r²SCAN run on TiSi2 (titanium silicide) in Fddd, solute Sn atoms, element-rich limits at μi = μi(pure element) or where a vacancy formation energy reaches zero, other compounds neglected (remark: this method missed its lab check) finished: equilibrium activation energy for diffusion by the Si vacancy mechanism, relative to its most stable site (Ti-rich limit) = 2.11 eV, equilibrium activation energy Q for diffusion via Si vacancies in the Si-rich limit, measured from its lowest-energy site = 2.91 eV
r²SCAN run on TaSi2 (tantalum silicide) in P6_222, solute Ag atoms, element-rich limits at μi = μi(pure element) or where a vacancy formation energy reaches zero, other compounds neglected (remark: this method missed its lab check) finished: equilibrium activation energy for diffusion by the Si vacancy mechanism, relative to its most stable site (Ta-rich limit) = 2.22 eV, equilibrium activation energy Q for diffusion via Si vacancies in the Si-rich limit, measured from its lowest-energy site = 2.91 eV